Calculated properties

Ti5Si3C (P6_3/mcm) by r²SCAN => modulus of rigidity 119 GPa, Young's modulus 286 GPa
Cu16Fe8RhSi7Se32 (C2) by r²SCAN => magnetic moment 0.00 μB/atom
Sc2TeO6 (scandium tellurate) (P321) by HSE => energy cost of the most favourable interchange of two atoms of different species 2.63 eV
Sc3AlO6 (Ia-3) by HSE => calculated smallest direct band-gap energy E_g,dir 4.81 eV
FeGaO4(2 1 -1) (P2_1/c) by r²SCAN => specific surface energy 1.22 J/m2
Lu2Fe3Al (R-3m) by r²SCAN => largest atomic magnetic moment 2.48 μB, μ_0M 0.00 T, modulus of the electron spin polarization P(E_F) 0.00 %, min(E_non-FM) − E_FM -59 meV per magnetic atom
MnFe2Co3 (P4/mmm) by r²SCAN => modulus of rigidity 126 GPa, Young's modulus 315 GPa
ordered Mg0.75Zn0.25S (P-43m) by r²SCAN => ΔH_f -1.48 eV atom⁻¹
Cu8TiSi3S12 (P1) by B3LYP => cell volume per atom 19.1 A^3/atom
NaHf5N6 (C2/m), neutral N vacancy defect, in the nitrogen-rich limit by r²SCAN => defect formation energy 4.03 eV
KDyO2 (R-3m), (10-17) surface by r²SCAN => specific surface energy 0.77 J/m2
ordered Hg0.5Zn0.5S(01-15) (R3m) by r²SCAN+rVV10 (remark: may be polar) => specific surface energy 0.57 J/m2